Calculated properties

With r²SCAN, we obtain for InAlAs2 (P3m1) an atomic volume of 25.6 Å^3/atom. With PBEsol, we obtain for TiPtSiGe (P2_1) (SL with (m, n) = (2, 2)) a formation energy from the elements of -0.60 eV/atom. Calculations on a sheet of HfSTe with PBEsol yield an E_vac − E_F of 4.87 eV. Calculations on ZrWSn2S8 (C2/m) with r²SCAN yield a mean bond length at the S site for 3-fold coordination of 2.555 Å. Calculations on Hf2Ti2CN (P2) (SL with (m, n) = (2, 2)) with PBEsol yield a formation energy from the elements of -1.02 eV/atom. Calculations on Mo2SSe3 (P3m1) with RPBE yield a hole conductivity effective mass (directional harmonic mean) of 0.845 m_0. With RPBE, we obtain for a sheet of InS an EA of 4.40 eV. Calculations on a sheet of molybdenum disulphide (bilayer, 0° twist, S at the hollow site) with LDA (VWN) yield a computed minimum direct band gap of 1.696 eV. With WC, we obtain for BaNi2AsP (Cmme) (SL with (m, n) = (2, 2)) a density of electronic states g(E) within roughly 0.4 eV on either side of the Fermi level of 0.738 states/eV per atom. With PET-OMAD-S (machine-learned potential), we obtain for RbCuS2 (Cmcm) an atomic volume of 30.9 Å^3/atom. With PBE, we obtain for Fe2Pt4CuNi (Pmma) (SL with (m, n) = (2, 2)) a net magnetic moment μ of 1.09 μB/atom. With MACE-MPA-0 (machine-learned potential), we obtain for Hg2SiGeN4 (P3m1) (SL with (m, n) = (2, 2)) an atomic volume of 13.4 Å^3/atom.